DFT (PBE) predicts that WMoN2(11-20) surface (space group P-6m2) (thickness t = 5.7 Å) (remark: doubtful: it includes the strain energy of another functional's geometry) has a surface energy of 1.86 J/m².

EAM (force field) gives Ni2Cu3(001) surface (space group C2/m) (thickness t = 7.9 Å) a surface energy of 2.86 J/m².

DFT (PBE) gives PdAuSn2(11-20) surface (space group P-3m1) (thickness t = 8.3 Å) (remark: doubtful: it includes the strain energy of another functional's geometry) a surface energy of 0.88 J/m².

DFT (PBEsol) gives the (11-20) surface of CoCu (space group R-3m) (7.5 Å film) (remark: doubtful: it includes the strain energy of another functional's geometry) a surface energy of 2.34 J/m².